{"compound": "trigonal VWS3Te", "space_group": "#156", "method": "PBE+D3(BJ)", "volume per atom [Å3/atom]": 18.3}